According to PBE0, YAlO2S (P4mm) (-1.2% biaxial strain in the (001) plane) has a computed electronic band gap of 5.45 eV.
At the DFT-HSE06 level, h-BN-type ZnO shows a computed electronic band gap of 2.69 eV. Measurements on ZnO (phase not stated) find a band gap of 3.4 eV (intrinsic, undoped).
At the M08-SO level, B3 BeTe (-2.4% uniaxial strain along [110]) shows a computed electronic band gap of 4.06 eV. Experimentally, unstrained BeTe (zinc blende, F-43m) has a band gap of 2.8 eV (300 K, indirect, optical reflection).
According to DFT-r2SCAN, Ba4HfSn2RuO12 (R-3m, No. 166) has a computed electronic band gap of 0.82 eV.